Simulation summary

| compound | space group | system | theory | remark | result |
|---|---|---|---|---|---|
| NbPd<sub>2</sub>Al<sub>3</sub> (101) surface | P4/mmm, tetragonal | d<sub>slab</sub> = 11.3 Å | DFT-LDA | - | electron work function 4.47 eV |
| ordered In<sub>0.75</sub>Al<sub>0.25</sub>N | Amm2, orthorhombic | neutral missing N atom (v<sub>N</sub>) (next to 2 Al and 2 In), simulation box of 32 atoms | r2SCAN meta-GGA | - | mean outward relaxation of the nearest neighbours around the defect 0.145 Å; displacement d<sub>max</sub> of the most displaced host atom 0.408 Å |
| TiS | P6<sub>3</sub>/mmc, hexagonal | Se-for-S substitution (Se<sub>S</sub>), 6.25% Se doping | r²SCAN+SOC | - | density of states within about 0.4 eV of the Fermi energy 0.616 states/eV per atom |
| LiN<sub>3</sub> | R-3m, rhombohedral | - | r2SCAN meta-GGA | - | a-axis length 3.235 Å; c 14.30 Å |
| Co<sub>2</sub>In<sub>3</sub> | P-3m1, trigonal | Zn-for-Co substitution (Zn<sub>Co</sub>), 1/12 substitution | GGA-PBEsol | - | density of states within about 0.4 eV of the Fermi energy 0.909 states/eV per atom; spin polarization around the Fermi energy -15.77 %; maximum atom-resolved spin moment 0.377 μB |
| Al<sub>6</sub>PAsSb<sub>4</sub> | P1, triclinic | - | r2SCAN meta-GGA | - | a-axis length 4.223 Å; b 8.463 Å; c 9.421 Å |
| Ca<sub>2</sub>Cu<sub>4</sub>ZnGa<sub>3</sub> | P-4m2, tetragonal | - | r2SCAN meta-GGA | - | density of states within about 0.4 eV of the Fermi energy 0.443 states/eV per atom |
| CaAg<sub>2</sub>ZnF<sub>8</sub> | C2/m, monoclinic | - | r2SCAN meta-GGA | - | shortest nearest-neighbor distance 1.963 Å |
| IrRhCo<sub>2</sub> | I-4m2, tetragonal | neutral Co-on-Ir antisite (Co<sub>Ir</sub>), 36-atom cell, chemical potentials of the pure elements | PET-OMat-S (machine-learned potential) | - | formation enthalpy 0.18 eV |
| ordered Sn<sub>0.5</sub>Ge<sub>0.5</sub>SSe | P2<sub>1</sub>/m, monoclinic | 2D sheet, layer count 4 | HSE06 hybrid DFT | doubtful | electron effective mass m* 0.32 m_0 |
| Sr<sub>2</sub>HfPbO<sub>6</sub> (010) surface | P2<sub>1</sub>/c, monoclinic | d<sub>slab</sub> = 8.8 Å | r2SCAN meta-GGA | - | surface formation energy 1.24 J m-2 |
| Rb<sub>2</sub>HfCl<sub>6</sub> (0001) surface | R-3, rhombohedral | d<sub>slab</sub> = 11.6 Å | HSE06 hybrid DFT | - | calculated E<sub>g</sub> 5.56 eV |
| VCr<sub>5</sub> (010) surface | Cmmm, orthorhombic | d<sub>slab</sub> = 6.0 Å | DFT-LDA | doubtful: it includes the strain energy of another functional's geometry | surface formation energy 3.93 J m-2 |
| hexagonal WC | - | Se-for-C substitution (Se<sub>C</sub>), 1/18 substitution | SG4 | doubtful: it includes the strain energy of another functional's geometry | substitutional energy 3.20 eV |
| Mg<sub>14</sub>GaSn | Amm2, orthorhombic | neutral interstitial H atom (H<sub>i</sub>), 32-atom cell, chemical potentials of the pure elements | DFT-LDA | doubtful: it includes the strain energy of another functional's geometry | formation enthalpy 0.52 eV |
| NiZnAs | F-43m, cubic | - | DFT-LDA | - | density of states within about 0.4 eV of the Fermi energy 0.410 states/eV per atom |
| Zn<sub>2</sub>Ga<sub>2</sub>Al<sub>3</sub> | P-1, triclinic | neutral missing Al atom (v<sub>Al</sub>) (next to 6 Al, 2 Ga and 4 Zn), simulation box of 28 atoms | r2SCAN meta-GGA | - | density of states within about 0.4 eV of the Fermi energy 0.345 states/eV per atom |
| CaGeO<sub>3</sub> wollastonite | P-1, triclinic | Cu-for-Ge substitution (Cu<sub>Ge</sub>) (site 2 of 3), 1/6 substitution | HSE06 hybrid DFT | - | substitutional energy 7.03 eV |
| Hf<sub>2</sub>GeSb | R3m, rhombohedral | Ga-for-Sb substitution (Ga<sub>Sb</sub>), 1/13 substitution | HSE06 hybrid DFT | - | density of states within about 0.4 eV of the Fermi energy 0.425 states/eV per atom |
| NpCuPO (100) surface | P4/nmm, tetragonal | d<sub>slab</sub> = 3.7 Å | r²SCAN+SOC | - | maximum atom-resolved spin moment 3.328 μB |
| Ca2PdIn | P4/mmm | neutral Ca-on-Pd antisite, 32-atom cell, from the pure elements | r2SCAN meta-GGA | - | formation enthalpy 2.17 eV |
| ordered ZnS<sub>0.5</sub>Te<sub>0.5</sub> | Cm, monoclinic | neutral S-on-Zn antisite (S<sub>Zn</sub>) (site 2 of 6), 36-atom cell, chemical potentials of the pure elements | GGA-PBEsol | doubtful: it relaxed to a cell whose proportions differ from the given one's by over 8% | formation enthalpy 2.60 eV |
| Nb<sub>8</sub>W (110) surface | I4/mmm, tetragonal | d<sub>slab</sub> = 6.9 Å | r2SCAN meta-GGA | - | density of states within about 0.2 eV of the Fermi energy 1.179 states/eV per atom |
| YPt<sub>6</sub>Ga | P4/mmm, tetragonal | Li-for-Ga substitution (Li<sub>Ga</sub>), 1/4 substitution | HSE06 hybrid DFT | doubtful: it includes the strain energy of another functional's geometry | substitutional energy 0.77 eV |